{"compound": "In-Ga-Zn oxide (amorphous, 3:1:2 metal atomic ratio)", "system": "In atom (bonded to 5 O; 3.98 Å from the defect) at an O vacancy (charge +2; the missing O was bonded to 2 In and 1 Zn; nearest metals Zn at 2.0 Å, In at 2.3 Å, In at 2.6 Å, Ga at 3.2 Å and Zn at 3.3 Å)", "method": "DFT-r2SCAN", "remark": "such values missed their lab check, which had only other elements; a learned potential made the glass", "C_Q(¹¹⁵In) [MHz]": 176, "electric field gradient asymmetry parameter": 0.12}
{"compound": "InGaZnO4 (amorphous)", "system": "In atom (with a share of the trapped electrons; neighbours O at 2.11, 2.12, 2.26 and 2.41 Å; nearest metal Ga at 2.64 Å; 4.52 Å from the defect) at interstitial H (charge -1; as a hydroxyl; nearest metals Ga at 2.4 Å, Zn at 2.6 Å, In at 2.8 Å, Ga at 3.1 Å and Zn at 3.3 Å)", "method": "DFT-r2SCAN", "remark": "such values missed their lab check, which had only other elements; a learned potential made the glass; metals trap two of the electrons, and in HSE06 such forms are almost never as stable as charge +1; includes a lasting rearrangement of the glass", "C_Q(¹¹⁵In) [MHz]": -299, "electric field gradient asymmetry parameter": 0.68}
{"compound": "amorphous In-Ga-Zn oxide (In:Ga:Zn = 3:1:1)", "system": "In atom (bonded to 6 O; 3.74 Å from the defect) at an O vacancy holding one H (charge -1; as H on metal; the missing O was bonded to 3 In; nearest metals In at 1.8 Å, In at 1.9 Å, In at 2.1 Å, Ga at 3.5 Å and In at 3.7 Å)", "method": "LAK on r2SCAN geometries", "remark": "such values missed their lab check, which had only other elements; a learned potential made the glass; it may ionize in a larger cell; metals trap two of the electrons, and in HSE06 such forms are almost never as stable as charge +1", "C_Q(¹¹⁵In) [MHz]": -123}
{"compound": "In-Ga-Zn oxide (amorphous, 1:2:1 metal atomic ratio)", "system": "In atom (bonded to 5 O at 2.05 to 2.15 Å), quenched structure 1, no defects", "method": "DFT-r2SCAN", "remark": "such values missed their lab check, which had only other elements; a learned potential made the glass", "C_Q(¹¹⁵In) [MHz]": 75, "electric field gradient asymmetry parameter": 0.65}
{"compound": "In-Ga-Zn oxide (amorphous, 1:3:2 metal atomic ratio)", "system": "In atom (bonded to 5 O at 2.09 to 2.23 Å), quenched structure 2, no defects", "method": "HSE06 on r2SCAN geometries", "remark": "such values missed their lab check, which had only other elements; a learned potential made the glass", "C_Q(¹¹⁵In) [MHz]": 252}
{"compound": "In-Ga-Zn oxide (amorphous, 5:1:3 metal atomic ratio)", "system": "In atom (bonded to 6 O; 3.34 Å from the defect) at interstitial H (charge -1; as H on metal; nearest metals Zn at 1.7 Å, Zn at 1.8 Å, Zn at 1.9 Å, In at 3.3 Å and In at 3.3 Å)", "method": "DFT-r2SCAN", "remark": "such values missed their lab check, which had only other elements; a learned potential made the glass; usually not the lowest form at this charge", "C_Q(¹¹⁵In) [MHz]": 132, "electric field gradient asymmetry parameter": 0.61}
{"compound": "In2O3 (amorphous)", "system": "In atom (bonded to 6 O; 3.19 Å from the defect) at interstitial H (charge -1; as a hydroxyl; nearest metals In at 2.7 Å, In at 2.7 Å, In at 2.8 Å, In at 3.0 Å and In at 3.1 Å)", "method": "LAK on r2SCAN geometries", "remark": "such values missed their lab check, which had only other elements; a learned potential made the glass; it may ionize in a larger cell; metals trap two of the electrons, and in HSE06 such forms are almost never as stable as charge +1", "C_Q(¹¹⁵In) [MHz]": 186}
{"compound": "In-Ga-O in the amorphous phase (In:Ga at. ratio 3:1)", "system": "In atom (bonded to 5 O at 2.06 to 2.33 Å), quenched structure 4, no defects", "method": "LAK on r2SCAN geometries", "remark": "such values missed their lab check, which had only other elements; a learned potential made the glass", "C_Q(¹¹⁵In) [MHz]": 402}
{"compound": "In-Zn-O in the amorphous phase (In:Zn at. ratio 1:1)", "system": "In atom (bonded to 5 O at 2.03 to 2.40 Å), quenched structure 2, no defects", "method": "DFT-r2SCAN", "remark": "such values missed their lab check, which had only other elements; a learned potential made the glass", "C_Q(¹¹⁵In) [MHz]": 230, "electric field gradient asymmetry parameter": 0.28}
{"compound": "In-Ga-Zn oxide (amorphous, 4:1:1 metal atomic ratio)", "system": "In atom (bonded to 5 O; to 6 O without the defect; 2.56 Å from the defect) at interstitial H (charge +1; as a hydroxyl; nearest metals Ga at 2.4 Å, In at 2.6 Å, In at 2.6 Å, In at 2.9 Å and Ga at 3.2 Å)", "method": "DFT-r2SCAN", "remark": "such values missed their lab check, which had only other elements; a learned potential made the glass", "C_Q(¹¹⁵In) [MHz]": -133, "electric field gradient asymmetry parameter": 0.73}
{"compound": "In-Ga-Zn oxide (amorphous, 2:1:3 metal atomic ratio)", "system": "In atom (bonded to 6 O; 3.34 Å from the defect) at an O vacancy (charge +2; the missing O was bonded to 2 In and 1 Zn; nearest metals Zn at 2.1 Å, In at 2.2 Å, In at 2.3 Å, In at 3.3 Å and Zn at 3.5 Å)", "method": "DFT-r2SCAN", "remark": "such values missed their lab check, which had only other elements; a learned potential made the glass; the sign means little, as η is near 1", "C_Q(¹¹⁵In) [MHz]": -208, "electric field gradient asymmetry parameter": 0.94}
{"compound": "In-Ga-Zn oxide (amorphous, 5:1:6 metal atomic ratio)", "system": "In atom (bonded to 6 O at 2.09 to 2.60 Å), quenched structure 1, no defects", "method": "HSE06 on r2SCAN geometries", "remark": "such values missed their lab check, which had only other elements; a learned potential made the glass", "C_Q(¹¹⁵In) [MHz]": 233}
{"compound": "In-Zn-O in the amorphous phase (In:Zn at. ratio 1:3)", "system": "In atom (bonded to 6 O; 3.48 Å from the defect) at an O vacancy holding two H (charge 0; as two H on metals; the missing O was bonded to 2 In and 2 Zn; nearest metals Zn at 1.9 Å, Zn at 2.3 Å, In at 2.4 Å, In at 2.6 Å and Zn at 2.7 Å)", "method": "HSE06 on r2SCAN geometries", "remark": "such values missed their lab check, which had only other elements; a learned potential made the glass; includes a lasting rearrangement of the glass; the sign means little, as η is near 1", "C_Q(¹¹⁵In) [MHz]": -167}
{"compound": "amorphous In-Ga oxide (In:Ga = 1:1)", "system": "In atom (neighbours O at 2.04, 2.07, 2.08 and 2.10 Å; nearest metal Ga at 3.14 Å; 2.22 Å from the defect) at an O vacancy (charge +2; the missing O was bonded to 2 In and 1 Ga; nearest metals In at 2.2 Å, In at 2.4 Å, Ga at 2.8 Å, Ga at 3.1 Å and Ga at 3.4 Å)", "method": "DFT-r2SCAN", "remark": "such values missed their lab check, which had only other elements; a learned potential made the glass; includes a lasting rearrangement of the glass", "C_Q(¹¹⁵In) [MHz]": 394, "electric field gradient asymmetry parameter": 0.12}
{"compound": "In-Zn-O in the amorphous phase (In:Zn at. ratio 5:1)", "system": "In atom (bonded to 6 O; 3.54 Å from the defect) at an O vacancy (charge +2; the missing O was bonded to 4 In; nearest metals In at 2.1 Å, In at 2.2 Å, In at 2.3 Å, In at 2.3 Å and In at 3.4 Å)", "method": "DFT-r2SCAN", "remark": "such values missed their lab check, which had only other elements; a learned potential made the glass; includes a lasting rearrangement of the glass", "C_Q(¹¹⁵In) [MHz]": 170, "electric field gradient asymmetry parameter": 0.71}
{"compound": "In-Ga-Zn oxide (amorphous, 2:1:2 metal atomic ratio)", "system": "In atom (bonded to 6 O; 2.67 Å from the defect) at interstitial H (charge +1; as a hydroxyl; nearest metals In at 2.6 Å, In at 2.7 Å, Zn at 2.7 Å, Zn at 2.8 Å and Zn at 3.0 Å)", "method": "HSE06 on r2SCAN geometries", "remark": "such values missed their lab check, which had only other elements; a learned potential made the glass", "C_Q(¹¹⁵In) [MHz]": 150}